Computed values

* WMoSeTe₃, neutral Mo antisite on the W site in a sheet, 36 atoms per supercell: HISS (remark: doubtful) valence band maximum below the vacuum level 5.5 eV
* In3Se4 in R-3m: r2SCAN mean density of states in a window of roughly ±0.4 eV centred on E_F 0.193 states/eV per atom
* YScAuAg in F-43m, (110) surface, 9.8 Å film: HISS mean density of states in a window of roughly ±0.2 eV centred on E_F 0.623 states/eV per atom
* La₃BiIn₄O₁₂ in Pm, no. 6: PBEsol E_f -2.3 eV per atom
* BaMg2AgGe in I4mm, neutral Ge vacancy, 25-atom cell: vdW-DF-cx mean density of states in a window of roughly ±0.4 eV centred on E_F 0.478 states/eV per atom
* HfZrPtSe₆ in Cm, no. 8, free-standing 2D crystal, 1 ML: HSE12+SOC electron affinity χ 4.4 eV
* Ca₂Y₃LuO₈ in Cm, no. 8: HSE06 calculated electronic band gap 4.7 eV
* Cu₂SiSe₄ (101) in I4̄2m, no. 121, film thickness 18.9 Å: HSE06 calculated electronic band gap 0.0 eV
* ZrTi2Pd5 in Imm2: PET-OMat-S (machine-learned potential) (remark: doubtful: the cell and its end members may not have kept one structure) alloy formation enthalpy from the P4/mmm parent compounds Ti₃Pd₅ and Zr₃Pd₅ 12.41 meV per atom
* Na₃CrH₆ in R3̄, no. 148: PBEsol+DMFT largest persistent d-electron local moment in the paramagnet 3.281 μ_B, maximum short-time (τ = 0) d-shell moment 3.458 μ_B
* NiAu (001) in P4/nmm, no. 129, film thickness 20.8 Å: r2SCAN+rVV10 (remark: doubtful) element-resolved orbital moment for the most magnetic element 0.066 μ_B
* CaYRh4Ge4 in Cmmm, Co substituting for Rh, 1 in 12: PBEsol mean density of states in a window of roughly ±0.4 eV centred on E_F 0.455 states/eV per atom
* Ga3AlP3Sb in R3m, (11-20) surface, 4.0 Å film: r2SCAN+D4 electron affinity χ 3.6 eV
* VRh₅ (010) in Cmmm, no. 65, film thickness 22.5 Å: rev-vdW-DF2 work function 5.1 eV
* TiIr2Ga in P4/mmm, Al substituting for Ga, 1 in 8: optB88-vdW mean density of states in a window of roughly ±0.4 eV centred on E_F 0.566 states/eV per atom
* MgIn₂HfO₆ in R3, no. 146, neutral O monovacancy (site 1 of 2), 40-atom supercell, referenced to the pure elements: PBEsol formation enthalpy 4.3 eV
* MgAgInSeS2 in Cm: CAM-B3LYP calculated electronic band gap 4.3 eV
* RuSb (010) in Pnma, no. 62, film thickness 3.8 Å: HSE06 calculated electronic band gap 0.0 eV; vs experimental value: bulk RuSb (Pnma): band gap = 0 eV (a metal, no gap)
* FeAuZn (100) in P4/nmm, no. 129, film thickness 11.8 Å: PBEsol net magnetic moment μ 0.8 μB/atom
* CaCoF₄ (001) in I4₁/a, no. 88, film thickness 5.5 Å: r2SCAN net magnetic moment μ 0.5 μB/atom
* CdSbI in P2₁/m, no. 11: HISS+SOC calculated lowest direct band-gap energy E_dir 0.831 eV
* CoAl12 in Im-3: r2SCAN length of lattice vector a 7.416 Å, crystallographic density D_x 3.116 g/cm³, mean nearest-neighbour (NN) spacing 2.656 Å, min. internuclear distance 2.656 Å
* Td-WTe₂: HSE06 (remark: doubtful: it includes the strain energy of another functional's geometry) E_f -0.2 eV per atom; vs experimental value: formation enthalpy = -38 kJ/mol, or -0.131 eV/atom (single crystal, 298.15 K, fluorine combustion calorimetry)
* CaZnAsH in R3̄m, no. 166, neutral Ca self-interstitial, 56 atoms per supercell: RS-DDH (remark: doubtful: the k-mesh, or the interpolation on it, may be too coarse) net spin magnetization integrated over the cell 2 μ_B, largest local spin magnetic moment μ_spin 0.097 μ_B